Calculated properties

1. chalcopyrite LiGaTe2: HSE calculated minimum direct energy gap 2.57 eV, calculated band-gap energy (incl. SOC) 2.22 eV, mass density 4.59 g/cm3, formation energy ΔEcp relative to the most competing phases -36 meV atom⁻¹ [measured: band gap 2.31 eV (chalcopyrite)]
2. (11-20) Ca(OH)I surface in P63mc, no. 186: r2SCAN+rVV10 surface energy 0.40 J/m²
3. ordered InSb0.125As0.875 in F-43m, no. 216: r2SCAN+rVV10 V/N 28.9 Å³ per atom
4. CuZn2InSe4 in I-42m, no. 121, temperature: 600, bands: hse06, carriers: holes, doping: 19: strained cells' stresses (r2SCAN) longitudinal modulus used as AMSET input 99 GPa
5. ordered Hg0.5Cd0.5S in P3m1, no. 156: HSE06 with spin-orbit coupling calculated band gap 1.16 eV
6. LiZn3Ga in Cmcm: r²SCAN bulk modulus K 64 GPa
7. (001) Zr2Ni3P3 surface in Pnma, no. 62, NSP calculation: r²SCAN work function 4.37 eV
8. La2OS2 in P21/c, (10-2) surface: r²SCAN surface energy 0.73 J/m²
9. η-Ti4Cu2O: r2SCAN, with independent particles extinction coefficient k of the film at 193 nm 2.05, index of refraction of the film at 193 nm 1.11, thickness giving an optical density (OD) of 3 at a wavelength of 193 nm 54 nm
10. HfZrC in C2/m, (31-1) surface: r²SCAN work function 3.62 eV
11. InZr4Te8 in R-3m: r²SCAN bulk modulus K 17 GPa
12. Ta5Mo in P4/mmm: r²SCAN formation energy per atom -0.07 eV/atom
13. Hf4ZrN5 in I4/m: r²SCAN bulk modulus K 278 GPa
14. CaZrAs2 in R-3m, no. 166: isotropic Eliashberg theory in r2SCAN r2SCAN-based isotropic Migdal–Eliashberg critical temperature corrected for spin-orbit interaction where applicable 0.0 K
15. Ca2TlPb5 in Pbam, no. 55: r2SCAN+rVV10 calculated band gap 0.00 eV
16. (10-10) Zr2SnC MAX phase surface: r²SCAN work function 3.73 eV